DFT results

Within r2SCAN+rVV10//rev-vdW-DF2, the reaction Ir(EtCp)(chd)* + O* → Ir(chd)* + cyclo[C(CH2CH3)(O)CHCHCHCH]* on Ir(100) (chd: 1,3-cyclohexadiene) (remark: this method puts whole depositions too far uphill; an adsorbed state has a lower form, perhaps behind a barrier) is found to have a reaction energy for separately adsorbed reactants and products of -3.81 eV.